Calculated properties

| Formula | Symmetry | Case | Theory | Remark | Result |
|---|---|---|---|---|---|
| InGaZnO4 | P2/m | Al_Zn-Mg_Zn, Ga and Zn ordered in rows, charge +1, atom: Mg with 5 O at 1.96 to 2.19 Å, part of the defect | r2SCAN | - | ground-state Bader charge of Mg 1.68 e |
| AlN | P63mc | substitutional Mg on the Al site at the (10-10) IDB*, charge -1 | r2SCAN | - | QTAIM charge of Mg in the site adjacent to the fault plane 1.69 e; nearest-neighbour distance of Mg at the site closest to the fault plane 1.996 angstrom; net atomic charge of Mg from Bader analysis, far from the fault 1.69 e; shortest interatomic distance to Mg at a site far from the fault 2.018 angstrom |
| Au | Fm-3m | Au-site Mg at the energy barrier top for 1/6[11-2] shear on (111) | r2SCAN | - | QTAIM charge of Mg in the site adjacent to the fault plane 1.66 e; nearest-neighbour distance of Mg at the site closest to the fault plane 2.827 angstrom; net atomic charge of Mg from Bader analysis, far from the fault 1.66 e; shortest interatomic distance to Mg at a site far from the fault 2.89 angstrom; relaxation volume far from the fault -0.9 Å3 |
| an extra Mg atom in organosilicate glass (SiCOH) with one methyl group to three Si | - | charge +1, mean over cells' lowest sites | r2SCAN | the glass is a bond-switching model | Mg Bader charge 1.10 e; total spin magnetic moment 1 μB |
| interstitially incorporated Mg in amorphous W2C | - | relaxed from the largest voids, mean over sites | r2SCAN | a learned potential made the glass | q_Bader(Mg) at the lowest-barrier saddle point 1.60 e; QTAIM atomic volume of Mg at the saddle point of the hop with the smallest migration barrier 4.9 Å3; atomic magnetic moment of Mg at the saddle of the minimum-barrier hop 0.0 μB; nearest-neighbour distance of Mg at the saddle point of the lowest-barrier hop 2.08 angstrom |
| one additional Mg atom in a low-density amorphous SiO2 network | - | charge +2, mean over cells | r2SCAN | the glass is a bond-switching model | Bader charge on the magnesium (Mg) atom at the migration transition state 1.80 e; total magnetic moment at the transition state of migration 0 μB; distance from Mg to its nearest atom at the transition state of migration 1.99 angstrom; strain energy of the glass at the transition state of migration 2.17 eV |
| one Mg atom on free-standing pristine monolayer InSe | - | where it lands | r2SCAN+rVV10 | - | Mg Bader charge 1.05 e; Hirshfeld moment on Mg 0.22 μB; total spin magnetic moment 0 μB; closest Mg–Se distance 2.75 angstrom |
| β-Si3N4 | P63/m | C on Si's site next to Mg on Si's site, charge -2, atom: Mg with 4 N at 1.94 to 2.02 Å, part of the defect | r2SCAN | - | ground-state Bader charge of Mg 1.63 e |
| bare MgO(100) | - | surface Mg atom (bonded to 5 O, and to N of the adsorbate; 0.1 Å above the adsorbate-free surface's top heavy atom) beside intact adsorbed NH3, coverage 0.71 per nm² | r2SCAN on r2SCAN+rVV10 geometries | - | ground-state Bader charge of Mg 1.68 e; atoms-in-molecules (AIM) charge on Mg with the core vacancy present and its charge counted 2.28 e |
| an extra Mg atom in organosilicate glass (SiCOH) with one methyl group to each Si | - | charge +2, mean over cells | r2SCAN | the glass is a bond-switching model | Bader charge on the magnesium (Mg) atom at the migration transition state 1.78 e; total magnetic moment at the transition state of migration 0 μB; distance from Mg to its nearest atom at the transition state of migration 2.01 angstrom; strain energy of the glass at the transition state of migration 1.94 eV |
| Mg_Ta substitutional defect in amorphous Ta50Si20N30 | - | mean over sites | r2SCAN | a learned potential made the glass | Mg Bader charge 1.64 e; Bader volume of Mg 5.2 Å3; magnetic moment per Mg atom 0.0 μB; distance between Mg and the closest atom 2.13 angstrom |
| Mg adatom on free-standing O-doped 1H-WSe2 monolayer (one upper-face Se replaced by O) | - | where it lands from above | r2SCAN+rVV10 | - | Mg Bader charge 0.72 e; Hirshfeld moment on Mg 0.00 μB; total spin magnetic moment 0 μB; closest Mg–O distance 2.03 angstrom |
| extra Mg atom in densified amorphous SiO2 | - | charge +1, mean over cells' lowest sites | r2SCAN | the glass is a bond-switching model; charge or spin leaves the guest in some cells | Mg Bader charge 1.79 e; total spin magnetic moment 1 μB |
| 4H-SiC | P63mc | Mg on Si's site next to interstitial H, 4H polytype, charge -1, on the Si site with 4 C at 1.88 to 1.89 Å, atom: Mg with 1 H at 1.73 Å and 4 C at 2.00 to 2.55 Å, part of the defect | r2SCAN | - | ground-state Bader charge of Mg 1.56 e |
| interstitially incorporated Mg in amorphous Ta36Si14N50 | - | relaxed from the largest voids, mean over sites | r2SCAN | a learned potential made the glass | q_Bader(Mg) at the lowest-barrier saddle point 1.69 e; QTAIM atomic volume of Mg at the saddle point of the hop with the smallest migration barrier 5.1 Å3; atomic magnetic moment of Mg at the saddle of the minimum-barrier hop 0.0 μB; nearest-neighbour distance of Mg at the saddle point of the lowest-barrier hop 1.98 angstrom |
| single Mg impurity atom in amorphous BN with sp² bonding | - | charge 0, mean over cells | r2SCAN | the glass is a bond-switching model | Bader net charge q_B of Mg at the initial site of the migration path 1.73 e; total magnetic moment in the initial state of migration 0 μB; first-neighbor distance of Mg at the starting point of the migration path 2.03 angstrom; host strain energy at the start of the migration path 2.73 eV |